DFT results

* one Pt atom in Ru(0001) (substitutional site, top surface layer): BEEF-vdW on rescaled rev-vdW-DF2 geometries (remark: the same calculation in rev-vdW-DF2 missed its lab check on pure metals) substitution energy (Pt taken from solid Pt, Ru returned to solid Ru) -0.63 eV, segregation energy (from the like site 4.2 Å deep, negative if this site is favored) -0.61 eV